a (001)-oriented clinopyroxene LiFeSi2O6 surface (C2/c) (9.9 Å thick film) was studied in HSE06 (remark: not the ground state), where its surface energy γ equals 1.30 J/m^2. a (11-20)-oriented Cd4HgS4Se surface (R3m) (8.3 Å thick film) was studied in N12, where its computed electronic band gap equals 1.55 eV. Within PET-OMat-S (machine-learned potential), ZnScAlSnN4 (Pm) is found to have a v_t (polycrystal) of 3.604 km s⁻¹ and a Debye temperature from elastic wave velocities of 507.3 K. Within PBEsol, the (010) surface of ZnSiO3 (Pnc2) (14.4 Å film) is found to have an electron affinity χ of 4.02 eV.